Simulation summary

Sr₇Mn₆O₁₉ (space group C2/m) by r²SCAN (on a learned potential's structures, which DFT didn't relax again where its forces were small, with any size correction from that potential's own relaxations) (remark: here with no correction for the supercell's size) => Em(V_O) along the lowest-barrier path 0.91 eV
monoclinic sodium yttrium chloride (space group P2₁/c) by HSE => calculated band gap 6.7 eV
Ba₃MoO₆ (space group P2₁/c) by r²SCAN => mass density 5.94 g/cm^3, energy relative to the most stable decomposition products 23 meV atom⁻¹, atomisation energy per atom 5.67 eV/atom
Ti4NiBi2 (space group I4/mcm), (110) surface by RPBE (remark: on (110), O next to Ti, H to Bi and Ti) => activation barrier Ea for H₂O(ads) dissociation calculated with the RPBE functional 0.24 eV, RPBE transition-state energy for H₂O dissociation -0.08 eV
Sb₂Te₂S (space group Pnma) by G0W0 from r²SCAN => calculated Eg (G0W0) 0.68 eV
Sr₄FeO₆(112̄0) surface (space group R3̄c) by r²SCAN => E_vac − EF 2.5 eV
TiCoSi (space group P6̄2m) by r²SCAN => mass density 5.81 g/cm^3, energy relative to the most stable decomposition products 22 meV atom⁻¹, atomisation energy per atom 5.43 eV/atom, electronic density of states at the Fermi level N(EF) 0.39 per eV per atom
HgGeTe (space group Imm2) by r²SCAN+rVV10 => mean atomic volume 31 Å3/atom
K₂TiTeS₂ (space group Cmcm) by r²SCAN+rVV10 => K0 27 GPa
Sc₂Mn₁₂Si₇ (space group P6̄) by r²SCAN (remark: the magnetic order is undecided) => magnetization M 0.0 μB/atom
Cu₂ZnSiTeSe₃ (space group Cm), Cr on the Cu site (Cr_Cu) by r²SCAN, against HSE06's band edges => EC − ED 0.74 eV, ionisation energy of the defect's deepest level with respect to the closer band edge 0.60 eV
Ca5V3O12 (space group Pnma) by r²SCAN+U (remark: the magnetic order is undecided) => largest atomic magnetic moment 0.38 μ_B, magnetic polarization J 0.04 T, spin polarization ratio at the Fermi energy (absolute value) 100 %, energy by which FM order is favored over the best competing order 0.0 meV per magnetic atom
Sr7MgMn4Fe4O24 (space group R3m), (10-10) surface by r²SCAN (remark: perhaps lowered by a distortion) => specific surface energy 1.1 J/m^2
ZnCr2O4 (space group Fd-3m) by r²SCAN => modulus of rigidity 76 GPa, Young's modulus E 203 GPa
Ba₂Mg(BO₃)₂ (space group R3̄m) by HSE => calculated band gap 6.6 eV
Sc₃Sb₂Se (space group P3̄m1) by r²SCAN => elongation of the Wulff polyhedron 1.01, degree of flatness of the equilibrium particle shape 1, surface area fraction of the dominant form on the equilibrium crystal shape 99 %, area-weighted mean surface energy from the Wulff construction 0.53 J/m^2, ΔEf (5 nm particle) -1.228 eV/atom, sphericity of the equilibrium crystal shape 0.81
La2Ir3Pb5 (space group Ibam) by r²SCAN => mass density 12.70 g/cm^3, energy relative to the most stable decomposition products 150 meV atom⁻¹, atomisation energy per atom 4.64 eV/atom, electronic density of states at the Fermi level N(EF) 0.51 per eV per atom
Sr2Pd3 (space group Cmce), (010) surface by r²SCAN => r2SCAN E_ads(N₂, molecular) -0.33 eV
ZrNiAu(101) surface (space group Pnma), nonmagnetic calculation by r²SCAN => E_vac − EF 4.3 eV
TaPt₃(011) surface (space group Pmmn) by r²SCAN => E_vac − EF 5.3 eV
Cu2GaBSe4 (space group I-4) by derived from a search for surface states (r²SCAN) (remark: may differ on a face or cut of like energy) => fraction of the bulk semilocal band gap retained at the surface 100 %
Ba₂Zr₃WF₂₀ (space group P1) by r²SCAN (remark: the magnetic order is undecided) => largest atomic magnetic moment 0.91 μ_B, magnetic polarization J 0.06 T, energy by which FM order is favored over the best competing order 0.0 meV per magnetic atom
InAl₃₁N₃₂ (space group P4̄3m) by r²SCAN => formation energy from the elements -1.6 eV/atom
Y2Co3Si5 (space group C2/c), (010) surface by r²SCAN => r²SCAN adsorption energy of H₂O -1.00 eV, r²SCAN adsorption energy of NH₃ -1.20 eV, H₂O adsorption energy minus NH₃ adsorption energy with the r2SCAN meta-GGA functional 0.201 eV
Sr₂NbMoO₆(100) surface (space group C2/m) by r²SCAN+rVV10 => specific surface energy 1.5 J/m^2
GdCoGa₂ (space group Cmmm) by BEEF-vdW => mean atomic volume 19 Å3/atom
Ga₂Se₅ (space group C2/m) by the study of doping limits (r²SCAN+rVV10, against HSE06's band edges) => depth of the n-type pinning level below the bottom of the conduction band 0.807 eV, Fermi-level limit for hole doping, measured upward from the top of the valence band 0.32 eV
MgGe₄V₂O₁₂ (space group P1) by r²SCAN+U => K0 109 GPa
Ag₇Cd₅Si₄S₁₆ (space group P1), nonmagnetic calculation by r²SCANh => formation energy from the elements -0.6 eV/atom
Th5Tc3 (space group P63/mcm), (0001) surface by r²SCAN+rVV10 => E_vac − EF 2.9 eV
Y₄Ga₁₂Al (space group Im3̄m) by r²SCAN => magnetization M 0.0 μB/atom
Ca2MgBi2 (space group Cmc21) by HSE => calculated band gap 0.7 eV